Simulation summary

DFT-LDA gives ScCoC2 (Amm2) a formation energy of -0.4 eV per atom.